| compound | symmetry | theory | result |
|---|---|---|---|
| orthorhombic CsYbAlTe$_{3}$ | No. 63 | r²SCAN+rVV10 | interband ε$_{2}$ at 3 eV 0.89; interband ε$_{2}$ at 5 eV 10 |
| Ca3Ni4Ge4 | Immm | r²SCAN | interband ε$_{2}$ at 3 eV 6.7; interband ε$_{2}$ at 5 eV 6.3 |
| hexagonal WB$_{4}$ (tungsten tetraboride) | No. 194 | r²SCAN | interband ε$_{2}$ at 0.5 eV 28; interband ε$_{2}$ at 0.75 eV 26; interband ε$_{2}$ at 1 eV 30; interband ε$_{2}$ at 1.25 eV 28; interband ε$_{2}$ at 1.5 eV 23; interband ε$_{2}$ at 2 eV 26 |
| monoclinic CuNbSe$_{2}$ | No. 11 | r²SCAN | interband ε$_{2}$ at 3 eV 11; interband ε$_{2}$ at 5 eV 8.5 |
| orthorhombic HfTe | No. 62 | r²SCAN | interband ε$_{2}$ at 0.5 eV 27; interband ε$_{2}$ at 0.75 eV 30; interband ε$_{2}$ at 1 eV 20; interband ε$_{2}$ at 1.25 eV 16; interband ε$_{2}$ at 1.5 eV 15; interband ε$_{2}$ at 2 eV 13 |
| monoclinic AlSn$_{4}$ | No. 13 | r²SCAN | interband ε$_{2}$ at 3 eV 11; interband ε$_{2}$ at 5 eV 2.6 |
| monoclinic Ag$_{3}$ZnGa$_{7}$ | No. 12 | r²SCAN | interband ε$_{2}$ at 0.5 eV 142; interband ε$_{2}$ at 0.75 eV 97; interband ε$_{2}$ at 1 eV 62; interband ε$_{2}$ at 1.25 eV 51; interband ε$_{2}$ at 1.5 eV 39; interband ε$_{2}$ at 2 eV 26 |
| orthorhombic Zr$_{4}$PdPt | No. 65 | r²SCAN | interband ε$_{2}$ at 0.5 eV 40; interband ε$_{2}$ at 0.75 eV 45; interband ε$_{2}$ at 1 eV 40; interband ε$_{2}$ at 1.25 eV 32; interband ε$_{2}$ at 1.5 eV 34; interband ε$_{2}$ at 2 eV 27 |
| Fe2P-type CoNiP | - | r²SCAN | interband ε$_{2}$ at 0.5 eV 30; interband ε$_{2}$ at 0.75 eV 34; interband ε$_{2}$ at 1 eV 37; interband ε$_{2}$ at 1.25 eV 37; interband ε$_{2}$ at 1.5 eV 23; interband ε$_{2}$ at 2 eV 21 |
| orthorhombic CaLaPd$_{2}$Ge$_{4}$ | No. 38 | r²SCAN | interband ε$_{2}$ at 3 eV 11; interband ε$_{2}$ at 5 eV 7.8 |
| hexagonal Zr$_{10}$Zn$_{3}$Bi$_{3}$ | No. 189 | r²SCAN | interband ε$_{2}$ at 3 eV 11; interband ε$_{2}$ at 5 eV 10 |
| orthorhombic Ag$_{4}$Au$_{8}$Ga | No. 25 | r²SCAN | interband ε$_{2}$ at 0.5 eV 184; interband ε$_{2}$ at 0.75 eV 73; interband ε$_{2}$ at 1 eV 39; interband ε$_{2}$ at 1.25 eV 25; interband ε$_{2}$ at 1.5 eV 14; interband ε$_{2}$ at 2 eV 4.9 |